FeGa3Mg2 (10-10) surface in P63/mmc, t_film = 9.0 Å by r2SCAN meta-GGA (remark: doubtful) -> surface energy per unit area 0.7 J/m²
Ag2CaSe4Si (100) surface in I222, t_film = 7.0 Å by MS-PBEl -> electron affinity 4.1 eV
Pb4Se3Sr2Te3 in C2/m by PET-OMat-S (machine-learned potential) -> ΔEf -0.9 eV atom⁻¹
CuFe5Ni6 (010) surface in Cmmm, t_film = 10.5 Å by SevenNet-l3i5 (machine-learned potential) -> surface energy per unit area 2.1 J/m²
Pd3Se2 in Cmcm by MACE-MPA-0 (machine-learned potential) -> volume 18 Å3/atom
ClO3Tl in R3m by HSE06 hybrid DFT (remark: doubtful: it relaxed to a cell whose proportions differ from the given one's by over 8%) -> volume 19 Å3/atom
Mo2Zr Laves phase, Zr(Mo)^{0} defect, 24 atoms per supercell by LAK -> electronic density of states near the Fermi level (within about 0.4 eV) 0.649 states/eV per atom
Co3Fe3Mn in R3m by MEAM (force field) -> stiffness matrix element C44 46.39 GPa, Poisson's ratio (Voigt–Reuss–Hill average) 0.353, longitudinal sound speed in the polycrystalline material 5.629 km s⁻¹, vt (polycrystal) 2.680 km s⁻¹, Debye temperature ΘD from the average sound velocity 397.0 K
GaGePt (110) surface in F-43m, t_film = 8.4 Å by v2-sregTM (remark: doubtful) -> electronic density of states near the Fermi level (within about 0.2 eV) 0.509 states/eV per atom
C2Hf2NZr (11-20) surface in P3m1, t_film = 8.1 Å by r2SCAN+SOC -> theoretical electronic band gap 0.0 eV
AgCuSb in I4/mmm by PET-OMAD-S (machine-learned potential) -> volume 18 Å3/atom
LaScC in Pmmn, Ba substituting for La, 1 in 12 by DFT (PBEsol) -> energy of substitution 0.7 eV
PdS2V (11-20) surface in P-6m2, t_film = 4.6 Å by r2SCAN+SOC -> electronic density of states near the Fermi level (within about 0.2 eV) 0.780 states/eV per atom
wolframite-type GaO4Ta in P2/c, Gd(Ta) defect, 1 in every 4 substituted by PBEsol+SOC -> total spin moment per cell 4.958 μ_B, maximum spin magnetic moment on a single atom 6.606 μ_B, largest magnitude of the atomic orbital moment μL 0.055 μ_B
Pd8PtZn2 in C2/m by SevenNet-0 (machine-learned potential) -> G_Hill 33.85 GPa, E_Hill 95.00 GPa, Poisson's ratio (Voigt–Reuss–Hill average) 0.403, longitudinal sound speed in the polycrystalline material 4.225 km s⁻¹, vt (polycrystal) 1.701 km s⁻¹, Debye temperature ΘD from the average sound velocity 231.6 K
Br2LiRb (100) surface in Immm, t_film = 10.7 Å by HSE06 hybrid DFT -> theoretical minimum direct energy gap 5.036 eV